First-principles data

HSE06 on r²SCAN+rVV10 geometries gives Mg:ZrO₂ in the antipolar Pbca phase, 3.12 cation% Mg, with compensating V_O on 1.56% of O sites (clamped to the polar phase's (111) plane at -2% biaxial strain, in its own lowest orientation, one quasi-random Zr31MgO63 cell) (remark: not checked against measurements) an energy referenced to the polar Pca21 film of -11.6 meV per formula unit.